crystal  symmetry  system  method  remark  result
CaPt3B  P4mm  -  PBEsol  doubtful  electronic DOS in a window of about ±0.4 eV centered on the Fermi energy 0.362 states/eV per atom
PdNiAgIn2  P3m1  -  WC  -  electronic DOS in a window of about ±0.4 eV centered on the Fermi energy 0.507 states/eV per atom
Sc2PdAu  P4/mmm  neutral Pd vacancy, relative to the pure elements, supercell of 32 atoms  PET-OMat-S (machine-learned potential)  -  E_form 2.16 eV
MgZn2S2Se  Imm2  -  SOGGA  -  average electron effective mass 0.17 m₀
LaYBi2(11-20) slab  R-3m  6.8 Å slab  r2SCAN  -  electronic DOS in a window of about ±0.2 eV centered on the Fermi energy 0.397 states/eV per atom
Li3SbNi2O6  C2/m  (010) surface, 8.9 Å film  HISS  -  magnetic moment per atom 0.33 Bohr magnetons per atom
MgPdGa(100) slab  I4mm  4.9 Å slab  r2SCAN  -  work function φ 4.05 eV
Zr2TiPdNi3P4  Pm  -  optPBE-vdW  doubtful: it includes the strain energy of another functional's geometry  ΔE_mix vs. Pm Zr3PdNi3P4 and Pm Ti3PdNi3P4 9.800 meV atom⁻¹
Au2InBSe4  I-4  -  PBEsol  -  formation enthalpy -0.09 eV atom⁻¹
RuCo2Ni(11-20) slab  P-6m2  3.8 Å slab  PBEsol  -  work function φ 4.53 eV
Zr2AgSe4  I41/amd  Li substituting for Ag, 1 in 4  vdW-DF-C09  -  electronic DOS in a window of about ±0.4 eV centered on the Fermi energy 0.457 states/eV per atom
Ni5Si(001) slab  Pmmn  9.8 Å slab  r²SCAN+rVV10  -  magnetic moment per atom 0.33 Bohr magnetons per atom